Calculated properties

| Crystal | Space group | System | Functional | Remark | Result |
|---|---|---|---|---|---|
| Ca6C9H9Br10Cl2 | P-3 | - | r2SCAN | - | magnetic moment 0.00 μ_B/atom |
| (11-23)-oriented benitoite-type BaSi4O9 surface | - | - | r2SCAN | perhaps lowered by a distortion | surface energy σ 1.43 J m-2 |
| N4 Si2 Zr1 | P-3m1, trigonal | - | r2SCAN | - | calculated density 4.28 g/cm3; E_compound − E_competing phases 256 meV/atom; crystal binding energy relative to isolated atoms 6.08 eV/atom |
| Br3 Ga1 Zn1 | P21/c, monoclinic | neutral gallium vacancy (V_Ga), gallium-rich environment | r2SCAN | - | energy of formation 0.76 eV |